Calculated properties

In2GaAlAs4 (space group P3m1, #156)
functional: PBE
enthalpy of formation: -0.29 eV/atom

CoAlNi2 (space group R3m)
functional: PET-OMat-S (machine-learned potential)
G_VRH: 76.26 GPa
Young's modulus E in the Hill approximation: 197.9 GPa
elastic stiffness constant C11: 274.3 GPa
elastic stiffness constant C12: 114.2 GPa
elastic stiffness constant C13: 86.71 GPa
elastic stiffness constant C33: 344.0 GPa